Simulation summary

Ce-doped InGaZnO4 (R3m, 11.1% of Zn sites substituted, 1.4×10²¹ cm⁻³), crystal with Ga and Zn in separate layers, periodic array of neutral dopants, at the undoped r2SCAN lattice, no spin-orbit coupling by r²SCAN (remark: not checked against measurements) -> mean energy of the second-lowest majority-spin Ce f level in the conduction band (above the valence band edge) 4.56 eV, bottom of the second-lowest majority-spin Ce f level in the conduction band (above the valence band edge) 3.94 eV, top of the second-lowest majority-spin Ce f level in the conduction band (above the valence band edge) 5.01 eV, filling of the second-lowest majority-spin Ce f level in the conduction band 0.0 %, share on Ce of the second-lowest majority-spin Ce f level in the conduction band 84 %